We ran r²SCAN with HSE06 band edges on the point defect Ir$_{\mathrm{Ga}}$ in wurtzite gallium(III) nitride (P6$_3$mc) and found that its zero-phonon line for electron capture in charge state +2 is 1.77 eV, its relaxation energy for electron capture in charge state +2 is 0.54 eV, its mean phonon energy ħω for electron capture at q = +2 is 73 meV, its lower limit of the Huang-Rhys parameter for electron capture at q = +2 is 7.4, its classical ΔE$_b$ for nonradiative electron capture at charge +2 is 0.70 eV and its emission FWHM at room temperature for electron capture in charge state +2 is 0.50 eV.
We ran r²SCAN with HSE06 band edges on the point defect P$_{\mathrm{Hf}}$ in hafnon (hafnium orthosilicate) (remark: this method missed its lab check on levels) and found that its zero-phonon line for electron capture in charge state +1 is 4.49 eV, its relaxation energy for electron capture in charge state +1 is 2.38 eV, its mean phonon energy ħω for electron capture at q = +1 is 77 meV, its lower limit of the Huang-Rhys parameter for electron capture at q = +1 is 30.9, its classical ΔE$_b$ for nonradiative electron capture at charge +1 is 0.47 eV and its emission FWHM at room temperature for electron capture in charge state +1 is 1.06 eV.
When the point defect Ru$_{\mathrm{i}}$ in 2H-molybdenum(IV) sulfide is calculated with DD-RSH-CAM (remark: a lower state may be missing; a charge may not be stable; this method missed its lab check on levels), the zero-phonon line for electron capture in charge state +1 is 0.89 eV, the relaxation energy for electron capture in charge state +1 is 0.14 eV, the mean phonon energy ħω for electron capture at q = +1 is 40 meV, the lower limit of the Huang-Rhys parameter for electron capture at q = +1 is 3.5, the classical ΔE$_b$ for nonradiative electron capture at charge +1 is 1.00 eV and the luminescence band maximum for radiative capture of an electron by the defect with charge +1 is 0.75 eV.
We ran DFT-HSE06 on the point defect Cr$_{\mathrm{i}}$ in ordered In$_{0.125}$Al$_{0.875}$N (Cm) (ordered alloy) (remark: a lower state may be missing; this method missed its lab check on levels) and found that its zero-phonon line for electron capture in charge state +3 is 2.70 eV, its relaxation energy for electron capture in charge state +3 is 1.04 eV, its mean phonon energy ħω for electron capture at q = +3 is 71 meV, its lower limit of the Huang-Rhys parameter for electron capture at q = +3 is 14.5, its classical ΔE$_b$ for nonradiative electron capture at charge +3 is 0.67 eV and its luminescence band maximum for radiative capture of an electron by the defect with charge +3 is 1.66 eV.
We ran r²SCAN with HSE06 band edges on the point defect F$_{\mathrm{P}}$ in zinc-blende gallium(III) phosphide and found that its zero-phonon line for electron capture in charge state +2 is 1.42 eV, its relaxation energy for electron capture in charge state +2 is 0.32 eV, its mean phonon energy ħω for electron capture at q = +2 is 20 meV, its lower limit of the Huang-Rhys parameter for electron capture at q = +2 is 15.8, its classical ΔE$_b$ for nonradiative electron capture at charge +2 is 0.96 eV and its emission FWHM at room temperature for electron capture in charge state +2 is 0.31 eV.
When the point defect Er$_{\mathrm{W}}$ in 2H-tungsten(IV) selenide is calculated with DFT-HSE06 (remark: the carriers may be the host's own; not checked against measurements), the zero-phonon line for electron capture in charge state 0 is 1.10 eV, the relaxation energy for electron capture in charge state 0 is 0.02 eV, the luminescence band maximum for radiative capture of an electron by the defect with charge 0 is 1.07 eV and the emission FWHM at room temperature for electron capture in charge state 0 is 0.08 eV.
We ran DFT-HSE06 on the point defect N$_{\mathrm{i}}$ in rock-salt magnesia (remark: a lower state may be missing; this method missed its lab check on levels) and found that its zero-phonon energy for hole capture at a centre of charge -1 is 3.85 eV, its structural relaxation energy after a defect of charge -1 captures a hole is 1.62 eV, its average phonon energy for hole capture in charge state -1 is 90 meV, its lower limit of the Huang-Rhys parameter for hole capture at q = -1 is 18.1, its classical barrier ΔE$_b$ for non-radiative hole capture in the -1 charge state is 0.76 eV and its emission peak energy for radiative hole capture in charge state -1 is 2.23 eV.
When Ga on C's site in C (Fd-3m) is calculated with DFT-HSE06 (remark: not checked against measurements), the zero-phonon line for electron capture in charge state 0 is 4.28 eV, the relaxation energy for electron capture in charge state 0 is 0.24 eV, the mean phonon energy ħω for electron capture at q = 0 is 137 meV, the lower limit of the Huang-Rhys parameter for electron capture at q = 0 is 1.7, the classical ΔE$_b$ for nonradiative electron capture at charge 0 is 16.99 eV and the luminescence band maximum for radiative capture of an electron by the defect with charge 0 is 4.04 eV.
We ran r²SCAN with HSE06 band edges on Rh on In's site in ZnInGaO4 (R3m) and found that its zero-phonon line for electron capture in charge state +1 is 1.66 eV, its relaxation energy for electron capture in charge state +1 is 0.63 eV, its mean phonon energy ħω for electron capture at q = +1 is 62 meV, its lower limit of the Huang-Rhys parameter for electron capture at q = +1 is 10.2, its classical ΔE$_b$ for nonradiative electron capture at charge +1 is 0.41 eV and its emission FWHM at room temperature for electron capture in charge state +1 is 0.51 eV.
We ran DD-RSH-CAM on Sb on Cd's site in zinc-blende CdS (F-43m) (remark: a charge may not be stable) and found that its zero-phonon line for electron capture in charge state +2 is 1.77 eV, its relaxation energy for electron capture in charge state +2 is 0.61 eV, its mean phonon energy ħω for electron capture at q = +2 is 34 meV, its lower limit of the Huang-Rhys parameter for electron capture at q = +2 is 18.0, its classical ΔE$_b$ for nonradiative electron capture at charge +2 is 0.55 eV and its luminescence band maximum for radiative capture of an electron by the defect with charge +2 is 1.16 eV.
We ran r²SCAN with HSE06 band edges on a vanadium substitutional on Sn in rutile stannic oxide (remark: this method missed its lab check on levels) and found that its zero-phonon energy for hole capture at a centre of charge 0 is 1.68 eV, its structural relaxation energy after a defect of charge 0 captures a hole is 0.69 eV, its average phonon energy for hole capture in charge state 0 is 71 meV, its lower limit of the Huang-Rhys parameter for hole capture at q = 0 is 9.7, its classical barrier ΔE$_b$ for non-radiative hole capture in the 0 charge state is 0.35 eV and its emission linewidth at room temperature for hole capture by the 0 charge state is 0.56 eV.
We ran DD-RSH-CAM on the point defect Ni$_{\mathrm{i}}$ in hexagonal lanthanum(III) oxide (P$\bar{3}$m1) (remark: a lower state may be missing; this method missed its lab check on levels) and found that its zero-phonon energy for hole capture at a centre of charge +1 is 4.31 eV, its structural relaxation energy after a defect of charge +1 captures a hole is 1.83 eV, its average phonon energy for hole capture in charge state +1 is 41 meV, its classical barrier ΔE$_b$ for non-radiative hole capture in the +1 charge state is 0.85 eV, its emission peak energy for radiative hole capture in charge state +1 is 2.49 eV and its emission linewidth at room temperature for hole capture by the +1 charge state is 0.79 eV.